{"formula": "trigonal zinc orthoarsenate", "sg": "P3̄", "xc": "DFT-r2SCAN", "E_f [eV/atom]": -1.5}
{"formula": "monoclinic NiZrS₂", "sg": "P2/m", "xc": "DFT-r2SCAN", "calculated energy band gap [eV]": 0.0}
{"formula": "ZnTe containing 10^18.3 Li atoms/cm³, grown at 1000 °C and anion richness 0.8 (0 = anion-poor, 1 = anion-rich)", "xc": "VASP (PBEsol with hybrid band edges)", "log10 of the free hole concentration p in cm⁻³": 18.06, "base-10 logarithm of the equilibrium solubility in cm⁻³": 21.08, "thermodynamic supersaturation [eV]": -0.612}
{"formula": "K2Na3(N3)5", "sg": "C2/m", "case": "(001) surface, another cut", "xc": "r2SCAN+rVV10", "remark": "may be polar", "surface energy γ [J/m^2]": 2.0}
{"formula": "tetragonal K₂La₄Ti₄O₁₅", "sg": "P4/mmm", "xc": "DFT-r2SCAN", "D_calc [g/cm³]": 5.02, "cohesive energy [eV/atom]": 6.51}
{"formula": "hexagonal 4H-SiC grown at T = 2200 °C (anion share 0.9) and doped to 10^20.5 cm⁻³ with aluminum and to 10^19.8 cm⁻³ with germanium", "xc": "HSE06 defect energies in mass action", "remark": "in holes, at the solubility limit", "log10 of the doping limit per cubic centimeter": 19.36}
{"formula": "Cs3W2Mo4As6", "sg": "I4/mmm", "case": "(001) surface, another cut", "xc": "DFT-r2SCAN", "surface energy γ [J/m^2]": 0.8}
{"formula": "monoclinic InRhV₂O₈", "sg": "C2/m", "xc": "DFT-HSE06", "calculated minimum direct band gap [eV]": 3.36}